Calculated properties

[r²SCAN] magnesium monoxide, defect pair of Na on the Mg site and B on the Mg site, q = -1, point group Cs: mean distance from B to 2 O neighbours (for the defect's B) = 1.527 Å, mean distance from Na to 5 O neighbours (for the defect's Na) = 2.180 Å, net spin moment = 1 μB